Calculated properties

Formula  Symmetry  Case  Functional  Mean in-plane tensile surface stress [N/m]
NbVCr  Imma, orthorhombic  (110)-oriented surface, top layer a half-occupied layer of VCr, then Nb  r2SCAN meta-GGA  1.5